First-principles data

[PBEsol] Ti-Nb compound TiNb15 (Pm-3m), V_Nb[0] center (site 4 of 4), 32-atom cell: density of states within about 0.4 eV of the Fermi level = 1.305 states/eV per atom